DFT-LDA predicts that Cd2HgS2Se [I-4m2] has an incompressibility of 65 GPa.
PET-OMat-S (machine-learned potential) predicts that TlRuIrSc3 [I4/mmm] has an incompressibility of 92 GPa.
MACE-MPA-0 (machine-learned potential) gives MgY2Zn [Fm-3m] an incompressibility of 44 GPa.
GFN1-xTB (tight binding) predicts that ordered AlP0.5As0.5 [Pmn2_1] has an incompressibility of 69 GPa.
DFT (PBEsol) predicts that Al2Rh3Nb [P4/mmm] has an incompressibility of 225 GPa.
HSE06 hybrid DFT predicts that Nb2TaTi [F-43m] has an incompressibility of 169 GPa.
PET-OMAD-S (machine-learned potential) gives InCd2Pt9 [P-3m1] an incompressibility of 196 GPa.
DFT-LDA gives Bi2Sb2S3Te3 [R-3m] an incompressibility of 47 GPa.